| Compound | Case | Functional | Remark | Oxygen-17 quadrupolar coupling C_Q [MHz] | η (EFG) |
|---|---|---|---|---|---|
| amorphous InGaZnO4 of low density (4.75 g/cm³) | O atom (bonded to 1 In and 2 Ga at 1.81 to 2.08 Å), defect-free, quenched sample 4 | DFT-r2SCAN | such values missed their lab check; a learned potential made the glass | 4.04 | 0.16 |